crystal  space group  system  method  result
NaFeO₃  Fd3̄m  -  r2SCAN+U  net spin moment 0.6 Bohr magnetons per atom
ThCo₃Ni₂  P6/mmm  double counting: fixed, kelvin: 600  PBEsol+DMFT at 600 K with a fixed double counting, paramagnetic  band gap of the paramagnetic state from DMFT 0.0 eV; DMFT mass renormalization 1.9; DMFT Sommerfeld coefficient C_el/T per formula unit 59.4 mJ/(mol K²); maximum persistent local moment μ_loc (one Cartesian component, paramagnetic DMFT) 0.6 μB; largest unscreened (instantaneous) local moment along one axis within DMFT 1.57 μB
BaMgZnAs₂  Cmme  -  DFT (r2SCAN)  formation energy from the elements -1.0 eV/atom
RbRh₂P₂  I4/mmm  -  DFT (r2SCAN)  formation energy from the elements -0.9 eV/atom